Calculations on Ni4SiAs3 (P-6m2) with r²SCAN yield a ΔH$_{f}$ of -0.32 eV/atom.
Calculations on SnWO5 (Cm) with r²SCAN yield an atomic volume of 14.1 Å3/atom.
Calculations on Pb$_{2}$MgSnTe$_{4}$ (R3m) (-1% isotropic strain within the (11$\bar{2}$0) plane) with CHGNet 0.3.0 (machine-learned potential) (remark: without LO-TO splitting) yield a maximum zone-center phonon frequency (no LO-TO splitting) of 132 1/cm.
With GW (G0W0@HSE06), we obtain for Ti$_{3}$S$_{4}$Se$_{2}$ (P3m1) (with the lattice vectors of Hf$_{3}$S$_{4}$Se$_{2}$) a computed lowest direct band-gap energy E$_{dir}$ of 1.095 eV.
Calculations on Al$_{2}$CO (R$\bar{3}$m) (+3% isotropic strain within the (11$\bar{2}$0) plane) with r²SCAN (remark: without LO-TO splitting) yield a maximum zone-center phonon frequency (no LO-TO splitting) of 740 1/cm.
Calculations on Al$_{7}$As$_{5}$Sb$_{2}$ (I$\bar{4}$m2) with GGA-PBEsol (remark: doubtful) yield a static dielectric constant of 12.3.
With HSE06+D3(BJ), we obtain for ZrNb2TaS8 (P3m1) an atomic volume of 19.0 Å3/atom.
With GGA-PBEsol, we obtain for Sr$_{3}$PbO$_{4}$ (Pm$\bar{3}$m) a lowest optical-branch frequency at the BZ center (negative for an imaginary mode) of -141.6 1/cm, an orientationally averaged electronic relative permittivity ε$_{r}$,∞ of 6.121, a mean long-wavelength refractive index of 2.474 and a n$_{e}$ − n$_{o}$ of 0.000.
Calculations on MgGa2Se4 (Fd-3m) with GGA-PBEsol (remark: doubtful) yield a static dielectric constant of 16.7.
With MS-PBEl, we obtain for HfMoSi$_{2}$C$_{4}$ (P3m1) a DOS within ~0.2 eV of E$_{F}$ of 0.381 states/eV per atom.
With AM05, we obtain for CrPt$_{4}$ (I4/m) (remark: not the ground state) a total magnetic moment per atom of 0.45 μB/atom.
Calculations on MgTiRhAl (F$\bar{4}$3m) with GGA-PBEsol yield a lowest optical-branch frequency at the BZ center (negative for an imaginary mode) of 180.2 1/cm, an orientationally averaged electronic relative permittivity ε$_{r}$,∞ of 23.63, an average lattice thermal conductivity at 300 K of 10.92 W/(m K), a Tr(κ$_{L}$)/3 at 300 K with zero isotopic mass variance of 11.06 W/(m K), a mean long-wavelength refractive index of 4.861 and a n$_{e}$ − n$_{o}$ of 0.000.